Compound, Space group, Case, Theory, Remark, Result
wet-etch step in which aqueous HF₂⁻ breaks the Si-O bond of the SiO₂ cluster model Si(OH)F₂-OSi(OH)₃, -, "1 M etchant, 3 more waters treated explicitly, associative channel", r²SCAN-D4/SMD//B3LYP-D4, this method missed its lab check, Gibbs energy ΔG of the post-reactive complex relative to the reactants at infinite separation (25 °C) -32.5 kJ/mol
amorphous InGaZnO_x (In/Ga/Zn molar ratio 5/1/6), -, "O atom (bonded to 4 Zn; 3.49 Å from the defect) at an O vacancy (charge +2; the missing O was bonded to 2 In and 2 Zn; nearest metals Zn at 2.0 Å, Zn at 2.4 Å, In at 2.4 Å, In at 2.7 Å and Zn at 3.0 Å)", HSE06 on r²SCAN geometries, such values missed their lab check; a learned potential made the glass, ¹⁷O NMR quadrupolar coupling parameter C_Q -3.63 MHz
"GeH₄ on p(2×1)-O/Mo(110), 0.5 ML O in threefold hollows", -, "coverage 0.89 per nm², reacted: split into GeH3 (on Mo) and H (on Mo), 1 Ge-H bond opened", r²SCAN+rVV10, not checked against measurements; other products may be lower, "adsorption energy with surface reaction, referenced to the gas-phase molecule (exothermic negative) -1.47 eV"
gaseous HfCl2(OAc), -, name: (acetato)dichlorohafnium, ωB97M-V//ωB97X-D3(BJ), not checked against measurements, adiabatic electron affinity (AEA) 1.08 eV
clean W(110), -, "N atom (in C6H18HfN3; bonded to 2 C and Hf) of the adsorbed product of the step Hf(NMe2)4 → Hf(NMe2)3* + NMe2*, surface coverage 0.88 nm⁻²", r²SCAN on r²SCAN+rVV10 geometries, "the product may have lower forms; the hole is probably overscreened in this small cell; a charge-transfer final state, so the main line may lie higher", "final-state Bader charge of N, including the core-hole charge -1.19 e; increase in the adsorbate's Bader electron population with the core hole (an overestimate of the charge transfer) 0.77"
the reaction CH3CH2CH2C* → CH3CH2CHC* + H* on Rh(111), -, -, harmonic transition-state theory on optB88-vdW//rev-vdW-DF2, the same calculation in rev-vdW-DF2 missed its lab check on barriers, "log10(kf/s⁻¹) at 200 °C 5.6; log10(kf/s⁻¹) at 300 °C 6.9; log10(kf/s⁻¹) at 400 °C 7.9; log10 of the reverse rate coefficient in s⁻¹ per surface site at 300 °C, for unit coverages of the reacting species 6.9"
Pca2_1 HfO₂ (101) slab in vacuum (8 cation layers), -, "polarization axis c, +1.5% applied biaxial strain, adsorbate-free", PBEsol on r²SCAN+rVV10 geometries, not checked against measurements; it may have no barrier to the lower form; only metastable, ΔE_vac (P+ surface minus P− surface) -1.94 eV
gaseous CuCp(NMe3), -, name: (cyclopentadienyl)(trimethylamine)copper, ωB97M-V//ωB97X-D3(BJ), -, C 2p character of the orbital vacated on vertical ionization 69 %; Cu 3d character of the orbital vacated on vertical ionization 28 %; root-mean-square orbital radius r_rms of the electron removed by vertical ionization 1.8 Å
alpha-quartz SiO₂, "P3₂21, no. 154", "B–Cu complex (B_Si–Cuᵢ), charge 0, C1 symmetry, local vibrational mode: the 4th highest of 4, in a phonon gap", r²SCAN, may lie within the host's longitudinal optical band, fraction of the mode's kinetic energy on one O atom 1.42 Å from the defect B atom 0.02; polar angle θ of the displacement relative to c (defect B) 80 °
reaction CCHCHCHC(C)CHC* + O* → CCHC(C)CHCHCC* + OH* on the Ru(0001) surface, -, -, optB88-vdW//rev-vdW-DF2, the same calculation in rev-vdW-DF2 missed its lab check, "ETS − EIS, with the reactants adsorbed separately as the initial state 2.02 eV"
zinc-blende GaP, -, "P self-interstitial (Pᵢ), charge +1, atom: Ga with 3 P at 2.22 to 2.26 Å, 2.2 Å from the defect", HSE06 ΔSCF on r²SCAN geometries, "such values missed their lab check, which had only other elements", Ga 2p core-level shift relative to the perfect crystal 0.66 eV
gaseous SnMe3(dmae), -, name: (2-dimethylaminoethoxo)trimethyltin, PBE0-D3(BJ)//ωB97X-D3(BJ), not checked against measurements; the ion is at best metastable; a dipole-bound anion wouldn't show in this basis, adiabatic electron affinity (AEA) -0.38 eV